Computed values

wurtzite ZnO in P63mc, Sn on Zn's site next to a vacancy of Zn, charge +2, spin 1, about Cs symmetry, nucleus: Sn with 5 O at 1.93 to 2.33 Å, part of the defect, 4.42 Å from the atom with the most spin | HSE06 (remark: the isotropic part lacks core polarization) | smallest-magnitude principal value of the ¹¹⁹Sn hyperfine tensor 5.68 MHz | ¹¹⁹Sn HFC tensor principal value (second largest in magnitude) 6.21 MHz | principal ¹¹⁹Sn hyperfine coupling constant of largest magnitude 6.46 MHz
diamond cubic Si, complex of a substitutional tin atom and a silicon vacancy, charge -1, spin 1/2, about C2h symmetry, nucleus: Sn with 6 Si at 2.81 to 2.84 Å, part of the defect, 2.84 Å from the atom with the most spin | HSE06 (remark: sensitive to the k-mesh; rough, as it's sensitive to the k-mesh; the isotropic part lacks core polarization) | smallest-magnitude principal value of the ¹¹⁹Sn hyperfine tensor 360 MHz | ¹¹⁹Sn HFC tensor principal value (second largest in magnitude) 449 MHz | principal ¹¹⁹Sn hyperfine coupling constant of largest magnitude 475 MHz